With PET-OMat-S (machine-learned potential), we obtain for Sc4CAs2 (I4/mmm, No. 139) a C44 of 30.93 GPa, a Hill-averaged Poisson ratio of 0.275, a vL (polycrystal) of 5.962 km s⁻¹, a polycrystalline transverse sound velocity of 3.321 km s⁻¹ and a Debye temperature derived from elastic moduli of 414.0 K.
Calculations on Hf5Ga6 (Cmmm, No. 65) with PET-MAD-S 1.6 (machine-learned potential) yield a mean atomic volume of 18 Å³/atom.
Calculations on SnGe3Te4 (R-3m, No. 166) with DFT-PBEsol (remark: doubtful: the gap is so narrow that the bands may be crossed or inverted) yield a calculated E_gap of 0.1 eV.
Calculations on Al5Zn (Pmma, No. 51) with SCAN yield a calculated E_gap of 0.0 eV.
Calculations on ZrNi2Sn (P63/mmc, No. 194) with SevenNet-l3i5 (machine-learned potential) yield a G_VRH of 32.42 GPa, a Young's modulus (Voigt–Reuss–Hill average) of 89.78 GPa, a C11 of 181.0 GPa, a C12 of 131.4 GPa, a C13 of 93.77 GPa and a C33 of 173.0 GPa.
With PET-OMat-S (machine-learned potential), we obtain for Pb4AsSbBr2 (P2/m, No. 10) a heat of formation of -0.4 eV per atom.
With DFT (LDA), we obtain for Sn2WMoS8 (P3m1, No. 156) a calculated E_gap of 0.0 eV.
Calculations on WMo7 (Fm-3m) with DFT-HSE06 (remark: doubtful: the cell is unstable against strain in DFT) yield a C11 of 19.38 GPa, a C12 of 398.5 GPa and a C44 of -122.0 GPa.
With DFT-PBEsol, we obtain for ScAl3N4 (Amm2, No. 38) (Amm2 configuration) a threshold energy for strong absorption (10 per micrometer) of 3.959 eV, a spectral reflectance at 589 nm of 18.30 %, a RI at 589 nm of 2.495, an extinction coefficient k at 589 nm of 0.000, a RI at 193 nm of 2.318 and an extinction coefficient k at 193 nm of 1.475.
With DD-r2SCANH, we obtain for CsHTe (P21/m, No. 11) (at 0.5 GPa) a calculated lowest direct band-gap energy E_dir of 3.789 eV.
Calculations on a sheet of B2NAs with DFT-r2SCAN yield a lowest optical-branch frequency at the BZ center (negative for an imaginary mode) of 170.5 cm⁻¹.
With HSE12, we obtain for Sn2HfPbO6 (R3, No. 146) a calculated E_gap of 2.0 eV.